a-HfO2 with OH coverage of 6.7 nm⁻², I atom (in I3Si; bonded to Si; one of 3 alike) of reacted SiI4 (split into I3Si (on O) and I (on Hf)), areal coverage of 0.84 per square nanometer | r2SCAN+rVV10 (remark: one small patch, and a learned potential made the glass; other products may be lower) | r(I-Si) 2.45 angstrom | height above the topmost non-hydrogen atom of the adsorbate-free surface 0.1 angstrom